{"compound": "(101) face of α-cristobalite (SiO2) bearing 4.9 single silanols (≡Si–OH) per square nanometre", "system": "reaction O-H* + O-SiH3* → (O)2SiH2* + H2 (later ligand exchange; following O-H* + SiH3(NiPr2) → O-SiH3* + HNiPr2; the grafted Si is bonded to one O of the surface), 1.63 nm² surface cell", "method": "r²SCAN+rVV10", "remark": "charges from the smooth valence density", "Bader charge on the reacting O atom in the transition state [e]": -1.53, "Bader charge on the reacting Si atom in the transition state [e]": 2.90}